Simulation summary

[r2SCAN+rVV10, harmonic] hexagonal NaCsSe (space group P6₃/mmc), element: Na: lowest zone-centre optical mode frequency calculated with r2SCAN (negative if imaginary) = 46 cm^-1, r2SCAN wavenumber of the highest optical mode at Γ excluding the non-analytical term = 199 cm^-1, lowest r2SCAN vibrational frequency among modes that double the unit cell (negative for an imaginary mode) = -9 cm^-1, phonon ω_min (r2SCAN, negative if imaginary, else 0) = -9 cm^-1, highest lattice vibrational frequency from the r2SCAN meta-GGA = 230 cm^-1
[r2SCAN, harmonic] tetragonal CaLi₂F₄ (space group I4/mmm): lowest zone-centre optical mode frequency calculated with r2SCAN (negative if imaginary) = 60 cm^-1, r2SCAN wavenumber of the highest optical mode at Γ excluding the non-analytical term = 606 cm^-1, lowest r2SCAN vibrational frequency among modes that double the unit cell (negative for an imaginary mode) = 32 cm^-1, phonon ω_min (r2SCAN, negative if imaginary, else 0) = 0 cm^-1, highest lattice vibrational frequency from the r2SCAN meta-GGA = 655 cm^-1, r2SCAN phonon frequency averaged over all modes = 303 cm^-1